Computed values

DFT (PBEsol) predicts that orthorhombic Ga2In2N3As (space group Pmm2) (under biaxial strain of +1.5% in the (100) plane) has a cell length a of 3.512 Å, a unit-cell parameter b of 7.175 Å, a c lattice constant of 5.092 Å, a mass per unit volume of 6.289 g/cm^3, an average nearest-neighbor distance ⟨d_NN⟩ of 2.123 Å and a minimum first-shell distance around N of 2.041 Å.
DFT (PBEsol) predicts that PtNiGeSi (space group Pmn21) (-3% uniaxial strain along [010]) has a cell length a of 3.572 Å, a unit-cell parameter b of 5.344 Å, a c lattice constant of 5.869 Å, a mass per unit volume of 10.51 g/cm^3, an average nearest-neighbor distance ⟨d_NN⟩ of 2.401 Å and a minimum first-shell distance around Ni of 2.390 Å.